First-principles data

GaAs, substitutional silicon on the gallium site (Si_Ga), +1 charge state, 1 × 10²⁰ defects per cm³, excluding phonon scattering by free carriers
functional: HSE06 (partly with r2SCAN force constants) + T-matrix and Boltzmann transport
remark: the same calculation in r2SCAN missed its lab check on dopants that give free carriers; the defect's scattering is probably a little low
LTC at 300 K with the defect modelled solely by changes in interatomic force constants: 41.5 W/m-K

V_O in a-In-Ga-O (In:Ga = 1:1), EF at CBM, ½O₂ as reference state, 180-atom structure no. 8
functional: DD-PBE0
remark: a learned potential made the glass; not checked against measurements; corrected for the glass's own relaxation
formation energy at the most stable site in charge state +2: 2.72 eV

thermal ALD growth of Ru on Ru(0001) with Ru(cod)(CO)₃ in the first half-cycle and O₂ in the second, doses: 10 Pa for 2 s then 100 Pa for 10 s, with 5 s purges, cod: 1,5-cyclooctadiene
functional: a mean-field microkinetic model on rev-vdW-DF2 (worse than guessing on published processes)
remark: this model missed its lab check; the model has no sink for the precursor's carbon, so any that stays limits growth; no growth of Ru, with solid C favoured; that may be false, as this functional puts deposition too far uphill
net Ru GPC at 300 °C: 0.00 atoms/nm²

bare α-Al₂O₃ (0001) substrate, reacted InMe3 (split into CH3In (on O) and 2 × CH3 (on Al)), areal coverage of 0.73 per square nanometer
functional: r2SCAN on r2SCAN+rVV10 geometries
remark: other products may be lower
adsorbate-induced vacuum level shift relative to the adsorbate-free surface: 0.14 eV

tetragonal P42/nmc Hf₀.₅Zr₀.₅O₂ with Ce substituting 12.5% of the cations, εxx = εyy = -2% referred to the polar phase's (001) plane, this phase's own lowest-energy orientation, one SQS realization, Hf₁₄Zr₁₄Ce₄O₆₄
functional: r2SCAN
remark: not checked against measurements; the tetragonal cell is distorted, and is tetragonal only on average
mean electronic dielectric constant: 5.11

cubic BAs in F4̄3m, No. 216, substitutional indium on the boron site (In_B)
functional: HSE06
stable dopant charge state q (the only one): 0.00 e

AcOOH-mediated oxidation of the silicon model compound Si(SiH₃)₃–SiH₃ at its Si–Si bond in water, single-step oxidation in 1 M etchant, 3 extra water molecules treated explicitly
functional: PBE0-D3(BJ)/SMD//B3LYP-D4
remark: this method missed its lab check; the change with temperature is unreliable
base-10 logarithm of the per-bond Eyring rate in s⁻¹ at 80 °C and an etchant concentration of 1 mol L⁻¹: -2.9

loss of one I atom from adsorbed SiFI₂ to the surface, forming SiFI* and I*, on Si-terminated WSi₂(112) in the tetragonal phase
functional: rev-vdW-DF2
remark: not checked against measurements; the surface itself rearranges
surface reaction energy ΔE, each adsorbate in its own cell: -0.34 eV

gaseous MoSF4⁺, doublet, rearranged, cation of: tetrafluorosulfidomolybdenum
functional: ωB97X-D3(BJ)
energy of zero-point vibrations: 0.302 eV
min. harmonic vib. freq.: 59 cm^-1
highest harmonic frequency ω_max: 872 cm^-1

the gas-phase dissociation Ni(MeCp)2 → Ni(MeCp) + MeCp
functional: ωB97M-V//ωB97X-D3(BJ)
remark: not checked against measurements
energy required to break the bond at T = 0 K: 3.42 eV

tetragonal YPt₂Si₂ in P4/nmm, No. 129, after r2SCAN structural relaxation
functional: r2SCAN
Sharvin conductance per unit area through the (001) plane: 0.436 ×10¹⁵ S/m²
Sharvin conductance per unit area through the (100) plane: 0.692 ×10¹⁵ S/m²
Sharvin conductance per unit area through the (110) plane: 0.679 ×10¹⁵ S/m²
Sharvin conductance per unit area through the (101) plane: 0.661 ×10¹⁵ S/m²
Sharvin conductance per unit area through the (111) plane: 0.662 ×10¹⁵ S/m²

β-phase Si₃N₄ (0001) surface with areal densities of 6.0 NH₂/nm² and 6.0 NH/nm², band of the wag of NH2 bonded to two Si (one mode per cell) at the reacting site after the step N-MoF5* + NH3 → N-MoF4(NH2)* + HF (earlier: MoF6 binds at N-H and loses F as HF; one surface proton had also moved), lateral cell size 1.5 nm²
functional: PBEsol
remark: such values missed their lab check in r2SCAN+rVV10; the product may have lower forms
band position (harmonic approximation): 1229 cm^-1

amorphous In-Ga-Zn-O (In:Ga:Zn = 1:1:4), O atom (bonded to 1 Ga and 3 Zn; 3.26 Å from the defect) at an O vacancy (charge +2; the missing O was bonded to 1 In, 1 Ga and 1 Zn; nearest metals In at 2.3 Å, Zn at 2.5 Å, Ga at 2.7 Å, In at 3.4 Å and In at 3.5 Å)
functional: LAK on r2SCAN geometries
remark: such values missed their lab check; a learned potential made the glass
¹⁷O quadrupole coupling C_Q (eQV_zz/h): -2.20 MHz

OH-terminated amorphous HfO₂ (6.7 OH nm⁻²), reaction [C2H3O2]* + Hf(OtBu)4 → OtBu* + [C2H3O2]Hf(OtBu)3* (Hf(OtBu)4 = tetrakis(tert-butoxo)hafnium) at a full inhibitor layer of acetic acid (bound by AcOH + OH* → C2H3O2* + H2O; 6.7 per nm²), less one molecule per cell,, lateral cell area: 1.19 nm²
functional: ωB97M-V//r2SCAN+rVV10
remark: not checked against measurements; crowded by its periodic images; from a constrained structure, not a true saddle; one patch of a glass that a learned potential made; other bonds change too
surface reaction barrier starting from the adsorbed state: 1.62 eV

reaction CH₃* + O* → CH₂* + OH* on the W(110) surface
functional: harmonic transition-state theory on r2SCAN+rVV10//rev-vdW-DF2
remark: the same calculation in rev-vdW-DF2 missed its lab check on barriers
200 °C forward rate constant per site at unit coverages, log10(k/s⁻¹): -1.5
300 °C forward rate constant per site at unit coverages, log10(k/s⁻¹): 1.0
400 °C forward rate constant per site at unit coverages, log10(k/s⁻¹): 2.8
log10(k_rev/s⁻¹) at 300 °C, per site at unit coverages: 8.5

HfSiO4 in I41/amd, vacancy of O, charge -1, spin 1/2, about Cs symmetry
functional: HSE06
remark: this charge is never the stable one
sum of Hf atomic spin populations: 0.63 electrons
sum of O atomic spin populations: 0.26 electrons
sum of Si atomic spin populations: 0.11 electrons